First-principles data

With r²SCAN+rVV10, we obtain for the (001) surface of Pd4Cu3Sb (Pmma, no. 51) a specific surface energy of 1.57 J/m^2.

With r²SCAN, we obtain for MnCo5Al4 (R-3m) a volume per atom of 11.4 Å^3/atom.

Calculations on ordered Cd0.75Zn0.25Se (P-43m, no. 215) with r²SCAN yield a calculated density of 5.49 g/cm³, a decomposition energy (negative if stable) of 9 meV/atom and a cohesive energy per atom of 2.63 eV per atom.

With r²SCAN, we obtain for Cu2MnSnTe4 (I-42m, no. 121) a largest site-resolved magnetic moment of 4.34 μ_B, a magnetization of 0.00 T and an E(lowest non-FM order) − E(FM) of -15 meV per magnetic atom.